crystal	case	functional	remark	result
atomic N adsorbed on Ru(0001) precovered with 1.3 cod per nm²	1.59 nm² cell, cod: 1,5-cyclooctadiene	rev-vdW-DF2	-	net Bader charge of the adsorbate -0.89 e; adsorbate-induced work function change 0.01 eV; harmonic ν_max of the adsorbate 541 cm^-1
CH2OH* on Cl-precovered Rh(211), 5.6 Cl nm⁻²	1.07 nm² cell	rev-vdW-DF2	-	net Bader charge of the adsorbate -0.01 e; adsorbate-induced work function change -0.06 eV; harmonic ν_max of the adsorbate 3218 cm^-1
CH3C(CH2)(CH3)N adsorbed on the Si-terminated Mo3Si(110) surface precovered with 14.8 Si atoms/nm²	1.35 nm² cell	rev-vdW-DF2	the surface itself rearranges; an adsorbed state may be short-lived; the layer has a lower arrangement that the search missed	net Bader charge of the adsorbate -2.10 e; adsorbate-induced work function change -0.41 eV; harmonic ν_max of the adsorbate 3012 cm^-1
SiH2Cl on the Si-terminated (10-12) surface of NbSi2 precovered with 16.9 Nb/nm²	1.53 nm² cell	rev-vdW-DF2	the surface itself rearranges; the layer rearranges into a lower form than its reference; an adsorbed state may be short-lived; the layer is metastable	net Bader charge of the adsorbate -0.80 e; adsorbate-induced work function change 0.24 eV; harmonic ν_max of the adsorbate 2098 cm^-1
Ta(NtBu)(NEt2)3 adsorbed on bare GaAs(110)	coverage 0.55 per nm², intact	r2SCAN+rVV10	-	net Bader charge of the adsorbate 0.06 e; adsorption-induced vacuum level shift -1.18 eV
CHCHCCCH on Co/Si-terminated CoSi2(110)	-	rev-vdW-DF2	the surface itself rearranges	net Bader charge of the adsorbate -2.75 e; ΔΦ upon adsorption (1 adsorbate per 1.21 nm²) -0.37 eV; harmonic ν_max of the adsorbate 3034 cm^-1
GaMe3 adsorbed on fluorinated hexagonal La2O3(0001), with 15.0 F per nm²	coverage 0.83 per nm², intact	r2SCAN+rVV10	one of several forms of this termination; the surface is metastable, as it has a lower form	net Bader charge of the adsorbate 0.03 e; adsorption-induced vacuum level shift -0.13 eV
SiBrN(CH3)2 adsorbed on Si-terminated Mo5Si3(110)	-	rev-vdW-DF2	-	net Bader charge of the adsorbate -0.11 e; ΔΦ upon adsorption (1 adsorbate per 1.01 nm²) -0.28 eV; harmonic ν_max of the adsorbate 3037 cm^-1